We ran DFT-r2SCAN on Pt6CuAl (P4/mmm, tetragonal) and found that its Pt–Al nearest-neighbor distance is 2.74 Å, its Pt–Cu nearest-neighbor distance is 2.74 Å and its shortest Pt–Pt bond length is 2.74 Å.
We ran r²SCAN+U on Rb2BiCo3F12 (C2/m, monoclinic) and found that its Co–F nearest-neighbor distance is 1.89 Å, its Bi–F nearest-neighbor distance is 2.28 Å and its Rb–F nearest-neighbor distance is 2.94 Å.
When Y4Co2Sn5 (C2/m, monoclinic) is calculated with DFT-r2SCAN, the Co–Sn nearest-neighbor distance is 2.58 Å, the Y–Co nearest-neighbor distance is 3.05 Å and the Y–Sn nearest-neighbor distance is 3.13 Å.
We ran r²SCAN+rVV10 on Tl3Ce2NdS6 (C2/m) and found that its Nd–S nearest-neighbor distance is 2.85 Å, its Ce–S nearest-neighbor distance is 2.86 Å and its Tl–S nearest-neighbor distance is 3.24 Å.
We ran DFT-r2SCAN on Ni2RhPt3 (P4/mmm) and found that its Ni–Pt nearest-neighbor distance is 2.62 Å and its shortest Rh–Rh bond length is 2.71 Å.
When LiAgPb2Br6 (R3, rhombohedral) is calculated with r²SCAN+rVV10, the Li–Br nearest-neighbor distance is 2.68 Å, the Ag–Br nearest-neighbor distance is 2.80 Å and the Pb–Br nearest-neighbor distance is 3.01 Å.
When Mg2Mn3TiS8 (C2/m, monoclinic) is calculated with DFT-r2SCAN, the Mn–S nearest-neighbor distance is 2.39 Å, the Ti–S nearest-neighbor distance is 2.40 Å and the Mg–S nearest-neighbor distance is 2.43 Å.
When ScTi2Ir9 (P4/mmm, tetragonal) is calculated with DFT-r2SCAN, the Ti–Ir nearest-neighbor distance is 2.69 Å, the shortest Ir–Ir bond length is 2.71 Å and the Sc–Ir nearest-neighbor distance is 2.74 Å.
When DyCoC2 (Amm2) is calculated with DFT-r2SCAN, the shortest C–C bond length is 1.38 Å, the Co–C nearest-neighbor distance is 1.92 Å and the Dy–C nearest-neighbor distance is 2.62 Å.
When Cs3Rb2KF6 (C2/m, monoclinic) is calculated with DFT-r2SCAN, the K–F nearest-neighbor distance is 2.74 Å, the Rb–F nearest-neighbor distance is 2.83 Å and the Cs–F nearest-neighbor distance is 2.95 Å.
When RbCr3F9 (P6/mmm, hexagonal) is calculated with r²SCAN+U, the Cr–F nearest-neighbor distance is 1.95 Å and the Rb–F nearest-neighbor distance is 3.26 Å.
We ran DFT-r2SCAN on Ca3Ni6PtB2 (R-3m, rhombohedral) and found that its Ni–B nearest-neighbor distance is 1.99 Å, its Ni–Pt nearest-neighbor distance is 2.67 Å, its Ca–Ni nearest-neighbor distance is 2.90 Å and its Ca–Pt nearest-neighbor distance is 3.00 Å.
When SrLaAlS4 (P21/m) is calculated with DFT-r2SCAN, the Al–S nearest-neighbor distance is 2.22 Å, the La–S nearest-neighbor distance is 2.89 Å and the Sr–S nearest-neighbor distance is 2.96 Å.
We ran DFT-r2SCAN on A15 Mo3Ir and found that its shortest Mo–Mo bond length is 2.48 Å and its Mo–Ir nearest-neighbor distance is 2.78 Å.
When Sc2PdIn (P4/mmm, tetragonal) is calculated with DFT-r2SCAN, the Sc–Pd nearest-neighbor distance is 2.85 Å and the Sc–In nearest-neighbor distance is 3.11 Å.
We ran DFT-r2SCAN on RbErBeF6 (P21/m, monoclinic) and found that its Be–F nearest-neighbor distance is 1.53 Å, its Er–F nearest-neighbor distance is 2.22 Å and its Rb–F nearest-neighbor distance is 2.82 Å.
We ran DFT-r2SCAN on TlPaVO5 (C2/c) and found that its V–O nearest-neighbor distance is 1.78 Å, its Pa–O nearest-neighbor distance is 2.13 Å and its Tl–O nearest-neighbor distance is 2.64 Å.
We ran DFT-r2SCAN on SrAu7In2Si2 (C2/m, monoclinic) and found that its Au–Si nearest-neighbor distance is 2.40 Å, its Au–In nearest-neighbor distance is 2.67 Å and its Sr–Si nearest-neighbor distance is 3.29 Å.
We ran DFT-r2SCAN on Sc3Cu2Al7 (R-3m) and found that its Cu–Al nearest-neighbor distance is 2.49 Å, its shortest Al–Al bond length is 2.61 Å, its Sc–Cu nearest-neighbor distance is 3.07 Å and its Sc–Al nearest-neighbor distance is 3.08 Å.
When Sr3Cu4Al2 (C2/m) is calculated with DFT-r2SCAN, the Cu–Al nearest-neighbor distance is 2.46 Å and the Sr–Cu nearest-neighbor distance is 3.02 Å.
When LiMgPdSn-type CrFeCoGa is calculated with DFT-r2SCAN, the Cr–Co nearest-neighbor distance is 2.50 Å, the Cr–Fe nearest-neighbor distance is 2.50 Å and the Fe–Ga nearest-neighbor distance is 2.50 Å.
We ran DFT-r2SCAN on InCmS3 (Pmc21, orthorhombic) and found that its In–S nearest-neighbor distance is 2.49 Å and its minimum Cm–S interatomic distance is 2.81 Å.
We ran DFT-r2SCAN on LaMnCo2 (Pmmn) and found that its shortest Co–Co bond length is 2.42 Å, its Mn–Co nearest-neighbor distance is 2.45 Å and its La–Co nearest-neighbor distance is 2.81 Å.
When Mg2Au3Bi (P4/mmm, tetragonal) is calculated with DFT-r2SCAN, the Mg–Au nearest-neighbor distance is 2.79 Å and the Au–Bi nearest-neighbor distance is 3.23 Å.
When CaRuAs2 (P4/nmm, tetragonal) is calculated with DFT-r2SCAN, the Ru–As nearest-neighbor distance is 2.43 Å, the shortest As–As bond length is 2.84 Å and the Ca–As nearest-neighbor distance is 3.06 Å.
We ran DFT-r2SCAN on MgRuGa (Amm2, orthorhombic) and found that its Ru–Ga nearest-neighbor distance is 2.51 Å, its Mg–Ga nearest-neighbor distance is 2.69 Å and its Mg–Ru nearest-neighbor distance is 2.71 Å.
When MgCd2UO6 (P21/c, monoclinic) is calculated with DFT-r2SCAN, the U–O nearest-neighbor distance is 2.07 Å, the Mg–O nearest-neighbor distance is 2.09 Å and the Cd–O nearest-neighbor distance is 2.26 Å.
We ran r²SCAN+rVV10 on NaH4I (Immm) and found that its shortest H–H bond length is 0.75 Å, its Na–H nearest-neighbor distance is 2.56 Å and its Na–I nearest-neighbor distance is 3.10 Å.
When LaY2Mg (P4/mmm) is calculated with DFT-r2SCAN, the Y–Mg nearest-neighbor distance is 3.31 Å and the La–Y nearest-neighbor distance is 3.66 Å.
When Y3CuAl3Sn2 (P-62m) is calculated with DFT-r2SCAN, the Cu–Al nearest-neighbor distance is 2.68 Å, the Y–Cu nearest-neighbor distance is 2.82 Å and the Al–Sn nearest-neighbor distance is 2.92 Å.
We ran r²SCAN+rVV10 on C3H7NS (P212121) and found that its C–H nearest-neighbor distance is 1.09 Å, its C–N nearest-neighbor distance is 1.32 Å and its C–S nearest-neighbor distance is 1.67 Å.
We ran r²SCAN+rVV10 on Sc7NBr12 (R-3) and found that its Sc–N nearest-neighbor distance is 2.23 Å and its Sc–Br nearest-neighbor distance is 2.67 Å.